DFT results

When trigonal NbMoSe3Te (P3m1) is calculated with r2SCAN+rVV10, the density of states within about 0.4 eV of the Fermi level is 0.443 states/eV per atom. When a neutral La interstitial in La2NiSi3 (P-6m2) (24-atom cell) is calculated with DFT-PBE, the density of states within about 0.4 eV of the Fermi level is 0.577 states/eV per atom. We ran DFT-PBE on hexagonal tungsten molybdenum nitride (WMoN2) (P6_3/mmc) and found that its density of states within about 0.4 eV of the Fermi level is 0.382 states/eV per atom. When orthorhombic lithium carbide (LiC6) (Cmmm) is calculated with DFT-PBE, the density of states within about 0.4 eV of the Fermi level is 0.167 states/eV per atom. We ran GFN1-xTB (tight binding) on a P substitutional on Si (next to 2 C) in tetragonal Si3C (P-4m2) (doped with 16.7% phosphorus) and found that its density of states within about 0.4 eV of the Fermi level is 0.339 states/eV per atom. We ran PBE+D3(BJ) on orthorhombic GaAlNAs (Pmm2) and found that its density of states within about 0.4 eV of the Fermi level is 0.147 states/eV per atom. When orthorhombic magnesium tin arsenide (Mg6SnAs) (Amm2) is calculated with DFT-PBEsol, the density of states within about 0.4 eV of the Fermi level is 0.373 states/eV per atom. When TiHfCN (R3m) is calculated with DFT-PBEsol, the density of states within about 0.4 eV of the Fermi level is 0.277 states/eV per atom. We ran DFT-PBEsol on PdPtCd4Zn2 (Pmm2) and found that its density of states within about 0.4 eV of the Fermi level is 0.353 states/eV per atom. When fluorite-type CoSi2 (Fm-3m) is calculated with DFT-PBEsol, the density of states within about 0.4 eV of the Fermi level is 0.362 states/eV per atom. When a Ge substitutional on Si (next to 2 Mo, 5 Si and 3 W) in orthorhombic tungsten molybdenum silicide (W2MoSi6) (Immm) (doped with 16.7% germanium) is calculated with LAK, the density of states within about 0.4 eV of the Fermi level is 0.101 states/eV per atom. When cubic intermetallic Ag4Li3Zn (Im-3m) is calculated with AM05, the density of states within about 0.4 eV of the Fermi level is 0.286 states/eV per atom.